LDA run on O-doped wurtzite Al₀.₇₅Sc₀.₂₅N with O on 6.25% of anion sites and charge-compensating vacancies on 2.08% of cation sites, (0001) thin film, in-plane biaxial strain -1%, one Al₃₅Sc₁₂N₄₅O₃ quasirandom supercell, homogeneous ferroelectric switching along the path through the planar h-BN-like configuration finished: spontaneous polarization P_s (half the switched charge along c) = 118.7 μC/cm²